{"formula": "4H-silicon carbide", "case": "defect pair of vanadium at the Si position and Ge at the Si position, 4H polytype, charge 0, spin 1/2, on the hexagonal site of Si and the quasi-cubic site of Si, about Cs symmetry, nucleus: V with 4 C at 1.95 to 1.98 Å, part of the defect and with the most spin", "xc": "DD-PBE0 on HSE06 geometries", "remark": "not checked against measurements", "⁵¹V nuclear quadrupole coupling constant (NQCC) [MHz]": -6.35}